When one impact of a neutral 25 eV Ar atom on Si(100)(2×1)-Cl, one Cl per dimer atom, with F substituted for Cl at 3.4 nm⁻² (incident along the normal, on a line that passes 1.55 Å from F 1.5 Å above the top and 1.89 Å from Si at the top, slab at 0 K, depths below the host's highest atom, negative above it) is calculated with r²SCAN molecular dynamics (remark: one trajectory, not a mean), the kinetic energy of the substrate at t = 482.5 fs is 8.36 eV and the kinetic energy of the substrate at t = 524.5 fs is 8.58 eV.